Calculated properties

Formula & Symmetry & Case & Functional & Result \\
\hline
Ru$_2$B$_3$C & Fmm2 & - & DFT (r2SCAN) & mean density of states in a window of roughly ±0.4 eV centred on E$_F$ 0.423 states/eV per atom; Γ-point frequency of the computational cell's topmost phonon branch 822.9 1/cm \\
SrHfZr$_2$N$_4$ & R3m & substitutional Mo impurity at the Zr site (Mo$_\text{Zr}$) (site 2 of 2), substituted fraction x = 1/8 & hybrid DFT (HSE06) & mean density of states in a window of roughly ±0.4 eV centred on E$_F$ 0.180 states/eV per atom \\